Computed values

r2SCAN run on Y4PdTl12 [Im-3m, no. 229] finished: volume per atom = 26 Å^3/atom
a calculation of effective masses (r2SCAN on HSE06's structure, without spin-orbit coupling) run on YHfTaO6 [P2_1/c, no. 14] finished: splitting between the spin-up and spin-down valence band maxima = 0.00 eV
r2SCAN+D4 run on GaAlI2Cl2 [C2] finished: formation enthalpy = -1.1 eV/atom
r2SCAN, from the optical spectrum run on Ti2NbSb [P4_2/mmc, no. 131] finished: Drude plasma energy ħω_p = 3.21 eV
r2SCAN+rVV10 run on LaCoC [P4_2/mmc, no. 131] finished: formation enthalpy = -0.2 eV/atom
r2SCAN run on BaW3P3 [P6_3/m, no. 176] finished: formation enthalpy = -0.5 eV/atom
r2SCAN run on SnB2O3F2 [P31m] finished: formation enthalpy = -2.5 eV/atom
r2SCAN run on InPbBi [P-6m2, no. 187] finished: mass per unit volume = 9.52 g/cm3, formation energy ΔEcp relative to the most competing phases = 115 meV/atom, cohesive energy of the solid = 2.44 eV/atom, Fermi-level density of states = 0.49 per eV per atom